Computed values

Q: What does LAK give for GeC (space group P-4m2)?
A: The density of states N(E) averaged over approximately E_F ± 0.2 eV is 0.195 states/eV per atom.

Q: What does TPSS give for Rb2TlScCl6 (space group P4/mmm)?
A: The density of states N(E) averaged over approximately E_F ± 0.2 eV is 0.164 states/eV per atom.

Q: What does PBEsol give for Ca2HfBiO6 (space group R3)?
A: The density of states N(E) averaged over approximately E_F ± 0.2 eV is 0.376 states/eV per atom.

Task: estimate the BEEF-vdW result for TiFe2Cd (space group P4/mmm) (remark: doubtful).
Answer: density of states N(E) averaged over approximately E_F ± 0.2 eV 0.684 states/eV per atom, mean Fermi speed 2.178 10⁵ m/s, electron spin polarization in an energy window around E_F -79.29 %, maximum local spin moment 1.560 Bohr magnetons, MAE per atom (> 0 for easy axis) 0.132 meV/atom and MAE density (easy axis if positive) 1.559 MJ/m³

Task: estimate the HSE06 result for Cu6Sn (space group R-3m) (on the lattice of Cu6Ge).
Answer: density of states N(E) averaged over approximately E_F ± 0.2 eV 0.210 states/eV per atom

Task: estimate the PBEsol result for Sc5PdIn4 (space group P4/mmm) (remark: doubtful: the average over energy may be far from the value at the Fermi level itself, and can even change the other way).
Answer: density of states N(E) averaged over approximately E_F ± 0.2 eV 0.806 states/eV per atom

Task: estimate the HSE06 result for TaZnAl2 (space group I4/mmm).
Answer: density of states N(E) averaged over approximately E_F ± 0.2 eV 0.300 states/eV per atom, mean Fermi speed 6.358 10⁵ m/s, Voigt–Reuss–Hill shear modulus 96.82 GPa, Hill Young's modulus E_H 235.6 GPa, elastic tensor component C11 218.5 GPa and elastic tensor component C12 136.3 GPa

Q: What does mBEEF give for Mn2Rh3Sb (space group P-3m1) (+3% biaxial strain in the (0001) plane)?
A: The density of states N(E) averaged over approximately E_F ± 0.2 eV is 0.307 states/eV per atom, the electron spin polarization in an energy window around E_F is 73.38 % and the maximum local spin moment is 4.092 Bohr magnetons.

Task: estimate the PBEsol result for Cd3PtAu2 (space group P4/mmm).
Answer: density of states N(E) averaged over approximately E_F ± 0.2 eV 0.316 states/eV per atom, elastic tensor component C11 129.9 GPa, elastic tensor component C12 131.9 GPa, elastic tensor component C13 129.2 GPa, elastic tensor component C33 148.1 GPa and elastic tensor component C44 46.99 GPa

Q: What does PBEsol give for Hf4Mn (space group I4/m)?
A: The density of states N(E) averaged over approximately E_F ± 0.2 eV is 0.948 states/eV per atom, the Voigt–Reuss–Hill shear modulus is 47.54 GPa, the Hill Young's modulus E_H is 126.1 GPa, the elastic tensor component C11 is 177.6 GPa, the elastic tensor component C12 is 94.63 GPa and the elastic tensor component C13 is 76.03 GPa.

Task: estimate the PBEsol result for CoAg5 (space group Cmmm) (remark: not the ground state).
Answer: density of states N(E) averaged over approximately E_F ± 0.2 eV 0.754 states/eV per atom, electron spin polarization in an energy window around E_F -64.58 %, Voigt–Reuss–Hill shear modulus 38.15 GPa, Hill Young's modulus E_H 103.9 GPa, maximum local spin moment 1.683 Bohr magnetons and ν_H 0.362

Q: What does r²SCAN give for Cd7Sn2 (space group P-31m) (on the lattice of In7Sn2)?
A: The density of states N(E) averaged over approximately E_F ± 0.2 eV is 0.373 states/eV per atom.